Computed values

(111) cubic CaCu3O4 surface (space group Pm-3n, no. 223) by r2SCAN+U+rVV10 => surface energy γ 1.55 J/m2
(100) cubic Ti4ON3 surface (space group Pm-3m, no. 221) by r²SCAN => surface energy γ 1.40 J/m2
orthorhombic SrGdO2F (space group Pnma, no. 62) by r²SCAN (remark: the magnetic order is undecided) => magnetic moment per atom 0.00 μ_B/atom
orthorhombic Ba5Sb2O2 (space group Cmmm, no. 65) by r²SCAN => magnetic moment per atom 0.00 μ_B/atom